Simulation summary

Q: What does PBEsol give for MgCd3O4 (space group I4/mmm)?
A: The N(E) within ~0.2 eV of EF is 0.101 states/eV per atom.

Q: What does r²SCAN+SOC give for Cs2ZnGeTe4 (space group I-42m)?
A: The average electron effective mass is 0.47 m₀.

Task: estimate the PBEsol result for strontium gold zinc silicide (Sr2Au2ZnSi5) (space group Amm2) (+1% uniaxial strain along [100], other dimensions held) (remark: without LO-TO splitting).
Answer: highest phonon wavenumber at q = 0 (without LO–TO splitting) 345 1/cm

Task: estimate the SOGGA11-X result for magnesium tin oxide (MgSnO3) (space group P21/m) (+3% biaxial strain in the (001) plane, other dimensions held).
Answer: computed lowest direct band-gap energy E_dir 5.294 eV

Q: What does PBEsol give for LaSc2O4I (space group P4/mmm)?
A: The hole effective mass (harmonic mean over directions) is 0.551 m₀.

Q: What does MACE-MPA-0+D3(BJ) (machine-learned potential) give for KPtO6I (space group P312)?
A: The Voigt–Reuss–Hill shear modulus is 27.46 GPa, the isotropic Young's modulus in the Voigt–Reuss–Hill (VRH) scheme is 70.17 GPa, the C11 is 142.5 GPa, the C12 is 57.44 GPa, the C13 is 26.13 GPa and the C33 is 49.19 GPa.

Q: What does HISS+SOC give for zirconium tantalum nitride (Zr3TaN) (space group Pm-3m)?
A: The mean atomic volume is 18.1 Å³ per atom.

Q: What does SCAN give for YAgS2 (space group P3m1)?
A: The mean atomic volume is 23.2 Å³ per atom.

Q: What does optB88-vdW give for RbLi2PBr6 (space group R-3)?
A: The C13 is 10.03 GPa, the C33 is 22.62 GPa, the C44 is 6.53 GPa, the Hill-averaged Poisson ratio is 0.287, the aggregate compressional wave velocity VP is 2.978 km s⁻¹ and the transverse sound velocity vt of the polycrystalline aggregate is 1.629 km s⁻¹.

Q: What does r2SCAN give for MnFe2Si (space group Fm-3m) (+2.4% shear strain between [110] and [001]) (remark: without LO-TO splitting)?
A: The highest phonon wavenumber at q = 0 (without LO–TO splitting) is 368 1/cm.

Task: estimate the PBEsol result for Cu2Al2SeSTe2 (space group C2).
Answer: average electron effective mass 0.15 m₀

Q: What does AM05 give for BaSrTa2N2O4 (space group I4mm) (remark: doubtful)?
A: The average electronic part of the relative permittivity is 5.835 and the directionally averaged long-wavelength refractive index is 2.416.